Calculated properties

- Cs2AgAuCl5F (Fmm2): DFT-HSE06 (remark: doubtful: two programs disagree under PBEsol) mean shortest distance from F to any other atom 1.979 angstrom, mean shortest distance from Cl to any other atom 2.324 angstrom